{"compound": "Si(110), with one H on each top Si atom, after replacing 7.2 H per nm² by Br", "system": "removal of one surface atom as SiBr2(g), 1.25 nm² cell", "method": "r2SCAN+rVV10", "remark": "not checked against measurements; a rebuilt layer, which a real surface needn't reach; an upper bound", "removal energy (at the easiest site found, with any ligands taken from the surface) [eV]": 4.62}